## Rb2KNb3O9 (P3m1)
DFT-LDA results
mean electron mass: 1.16 electron masses

## Sc5CuSe8 (F-43m)
r²SCAN results
mean electron mass: 0.62 electron masses

## MgLu2TiO6 (P21/c)
GGA-PBEsol results
mean electron mass: 1.71 electron masses

## ordered In₀.₅Ga₀.₅Al₂NP₂ (Cm, monoclinic)
GGA-PBEsol results
mean electron mass: 0.16 electron masses

## La3 O12 Y5 (Pm, monoclinic)
r²SCAN results
mean electron mass: 0.72 electron masses

## ordered MgGeP₁.₅Sb₀.₅ (C2, monoclinic)
GGA-PBEsol results
mean electron mass: 0.19 electron masses

## Cu2InAlS4 (I-42m)
GGA-PBEsol results
mean electron mass: 0.13 electron masses

## As1 P5 (Cm, monoclinic)
r2SCAN+D3(BJ) results
mean electron mass: 0.30 electron masses

## Ag2 Cu1 S1 Se3 Ta1 (Cm, monoclinic)
r²SCAN results
mean electron mass: 1.11 electron masses

## Ba2 O1 P2 Sr2 (I4/mmm, tetragonal)
r²SCAN results
mean electron mass: 0.27 electron masses

## B1 O3 Sb1 (P1̄, triclinic)
r2SCAN+D3(BJ) results
mean electron mass: 1.28 electron masses

## K1 Li1 O4 Se1 (Imm2, orthorhombic)
HSE results
mean electron mass: 0.60 electron masses

## Ga2Se5 (C2/m)
r2SCAN+D3(BJ) results
mean electron mass: 0.23 electron masses

## Ba1 O3 Sr2 (Immm, orthorhombic)
DFT-LDA results
remark: doubtful
mean electron mass: 0.50 electron masses

## Pt1 S1 Se3 Zr1 (Pm, monoclinic), 2D sheet, 3-layer stack
HSE06+D3 results
remark: doubtful
mean electron mass: 0.51 electron masses

## Cd2 Ga1 Li1 Se4 (I4̄2m, tetragonal)
GGA-PBEsol results
mean electron mass: 0.13 electron masses

## O6 Sb2 Zn3 (P2₁/c, monoclinic)
DFT-LDA results
mean electron mass: 1.72 electron masses

## Fr1 Hg1 Li1 Se2 (I4̄m2, tetragonal)
r²SCAN results
mean electron mass: 0.15 electron masses

## CaPb2Br6 (C2/m), sheet, 2 layers
DFT-LDA results
mean electron mass: 0.46 electron masses

## Ga2TeSe (P63mc)
r²SCAN results
remark: doubtful
mean electron mass: 0.15 electron masses

## Cd1 Li2 S4 Si1 (I4̄, tetragonal)
GGA-PBEsol results
mean electron mass: 0.36 electron masses

## Cu3 S1 Te3 V1 (R3m, rhombohedral)
GGA-PBEsol results
mean electron mass: 1.38 electron masses

## B1 Cl2 H8 In1 Na4 O8 (P4̄m2, tetragonal)
GGA-PBEsol results
mean electron mass: 0.51 electron masses

## Bi2 Hf1 O6 Sr1 (R3, rhombohedral)
r²SCAN results
mean electron mass: 1.04 electron masses